Simulation summary

r²SCAN predicts that Si2P3H5 (R3) has a volume of 20 Å³ per atom.